LaYPt$_{2}$ (space group Amm2), (001) plane strained biaxially by +1.6%
functional: optB88-vdW
density of states within about 0.2 eV of the Fermi energy: 0.664 states/eV per atom
average Fermi velocity: 4.889 10⁵ m/s
ΔE vs. the undeformed cell: 5.147 meV atom⁻¹
⟨σ$_{∥}$⟩ (tension positive): 2.125 GPa

ZrAgZn2 (space group Fm-3m)
functional: LDA
minimum optical phonon frequency ω$_{min}$ at the Γ point (imaginary modes negative): 131.7 1/cm